DFT results

According to r2SCAN+rVV10, C5H9ErN2O8 (C2221) has a formation energy of -1.10 eV per atom.
At the DFT (r2SCAN) level, Ti2MnFe (P4/mmm) shows a formation energy of -0.16 eV per atom.
At the DFT (r2SCAN) level, MgHfTi (P4/nmm) shows a formation energy of 0.04 eV per atom.
According to r2SCAN+U+rVV10, K3Mn2Br5Cl2 (I4/mmm) has a formation energy of -1.68 eV per atom.
At the DFT (r2SCAN) level, NbFe2B (Cmcm) shows a formation energy of -0.32 eV per atom.
According to DFT (r2SCAN), Pd4Pt5 (Immm) has a formation energy of -0.03 eV per atom.
At the DFT (r2SCAN) level, SrFeN2 (P-1) shows a formation energy of -0.57 eV per atom.
According to DFT (r2SCAN), V12Ga3P (Pmmm) has a formation energy of -0.35 eV per atom.
At the DFT (r2SCAN) level, Sc3CoGe3 (C2/m) shows a formation energy of -0.80 eV per atom.
At the DFT (r2SCAN) level, Sc4CoRu3 (I4/mmm) shows a formation energy of -0.50 eV per atom.
At the DFT (r2SCAN) level, CsAuGa2 (Cmcm) shows a formation energy of -0.27 eV per atom.
According to DFT (r2SCAN), Sc3Zr2Al (Cmmm) has a formation energy of -0.15 eV per atom.
According to DFT (r2SCAN), CaLaPd5Ge2 (P4/mmm) has a formation energy of -0.78 eV per atom.
At the DFT (r2SCAN) level, Sc3TiPt4 (I4/mmm) shows a formation energy of -1.17 eV per atom.
According to DFT (r2SCAN), BaIn2Ge2 (P-3m1) has a formation energy of -0.45 eV per atom.
At the r2SCAN+rVV10 level, BaAg8Se6 (R-3) shows a formation energy of -0.32 eV per atom.